{"formula": "cubic InPdSc2", "sg": "#225", "xc": "DFT (r2SCAN)", "density [g/cm³]": 6.40, "energy above competing phases [meV/atom]": 83, "cohesive energy [eV/atom]": 4.30, "states at Fermi level [per eV per atom]": 0.66}